- CoPd<sub>2</sub>Pt<sub>6</sub> [P-6m2]: r2SCAN density of states at the Fermi level with spin-orbit coupling 1.18 per eV per atom
- Pt<sub>12</sub>Ga<sub>3</sub>Sn [P4/mmm]: r2SCAN density of states at the Fermi level with spin-orbit coupling 0.47 per eV per atom
- Mg<sub>8</sub>CuAu<sub>2</sub> [C2/m]: r2SCAN density of states at the Fermi level with spin-orbit coupling 0.29 per eV per atom
- Li<sub>3</sub>Tl<sub>2</sub> [R-3m]: r2SCAN density of states at the Fermi level with spin-orbit coupling 0.22 per eV per atom
- CuNiPtO<sub>4</sub> [Imma]: r²SCAN+U density of states at the Fermi level with spin-orbit coupling 0.41 per eV per atom
- Ti<sub>2</sub>PTe<sub>2</sub> [R-3m]: r²SCAN+rVV10 density of states at the Fermi level with spin-orbit coupling 0.40 per eV per atom
- Y<sub>3</sub>NiGa<sub>3</sub>Sn<sub>2</sub> [P-62m]: r2SCAN density of states at the Fermi level with spin-orbit coupling 0.53 per eV per atom
- Pd5SnTe [P4/mmm]: r2SCAN density of states at the Fermi level with spin-orbit coupling 0.64 per eV per atom
- FeCuSb<sub>4</sub> [P2/m]: r2SCAN density of states at the Fermi level with spin-orbit coupling 0.43 per eV per atom
- Mg6Rh2Ir [P-3m1]: r2SCAN density of states at the Fermi level with spin-orbit coupling 0.33 per eV per atom, cohesion energy calculated with SO coupling 3.35 eV atom⁻¹
- ScHf5Ru4 [P4/mmm]: r2SCAN density of states at the Fermi level with spin-orbit coupling 0.32 per eV per atom, cohesion energy calculated with SO coupling 6.50 eV atom⁻¹
- MnAuZn<sub>2</sub> [I-4m2]: r2SCAN density of states at the Fermi level with spin-orbit coupling 0.34 per eV per atom
- Mg<sub>2</sub>CuAu<sub>8</sub> [Immm]: r2SCAN density of states at the Fermi level with spin-orbit coupling 0.29 per eV per atom
- PbCr<sub>3</sub>S<sub>5</sub> [C2/m]: r2SCAN density of states at the Fermi level with spin-orbit coupling 0.23 per eV per atom
- RhPdSn [P63/mmc]: r2SCAN density of states at the Fermi level with spin-orbit coupling 0.37 per eV per atom
- ZrIr<sub>2</sub>In<sub>7</sub> [I4/mmm]: r2SCAN density of states at the Fermi level with spin-orbit coupling 0.33 per eV per atom